1. K2PdClBr3 in Amm2: HSE06 max. Γ phonon freq. (computed cell) 300.6 cm-1
2. In₄AsN₂P in Cm, monoclinic: r2SCAN max. Γ phonon freq. (computed cell) 487.9 cm-1, alloy formation enthalpy from the Cm parent compounds In₄N₃P and In₄As₃P 93.56 meV/atom
3. WPt4 in I4/m: EAM (force field) max. Γ phonon freq. (computed cell) 156.6 cm-1
4. LuSbO4 in C2/c: HSE06 max. Γ phonon freq. (computed cell) 761.9 cm-1
5. MgZnSi₂P₄ in Cm, monoclinic: HSE06 max. Γ phonon freq. (computed cell) 516.1 cm-1, alloy formation enthalpy from the Cm parent compounds MgSiP₂ and ZnSiP₂ 9.361 meV/atom
6. Mg₂SiTe₄ in I4̄2m, tetragonal: r2SCAN max. Γ phonon freq. (computed cell) 364.9 cm-1
7. CsBeBr₂Cl in Cmc2₁, orthorhombic: r2SCAN max. Γ phonon freq. (computed cell) 551.4 cm-1, alloy formation enthalpy from the Cmc21 parent compounds CsBeCl₃ and CsBeBr₃ 0.674 meV/atom
8. Tl₂TaSI₅ in I4mm, tetragonal: optB88-vdW max. Γ phonon freq. (computed cell) 472.2 cm-1
9. NaLi₂ScP₂ in P3̄m1, trigonal: PBEsol max. Γ phonon freq. (computed cell) 494.7 cm-1
10. SrBrCl in F-43m: r2SCAN max. Γ phonon freq. (computed cell) 168.2 cm-1, alloy formation enthalpy from the Fm3̄m parent compounds SrCl₂ and SrBr₂ 16.25 meV/atom
11. rock-salt cadmium sulfide: PBEsol max. Γ phonon freq. (computed cell) 253.4 cm-1
12. Sr₂Al₃Ga₅S₁₄ in P1, triclinic: SevenNet-l3i5 (machine-learned potential) max. Γ phonon freq. (computed cell) 474.5 cm-1, alloy formation enthalpy from the C2/c parent compounds SrGa₄S₇ and SrAl₄S₇ 0.646 meV/atom